* NiSi2 (space group Fm-3m), fluorite-type structure, in shear on (111) along [11-2], other stresses relaxed: r2SCAN frequency of the softest non-translational phonon mode in a small supercell under 23.8% shear strain (negative values denote imaginary modes) 2.69 THz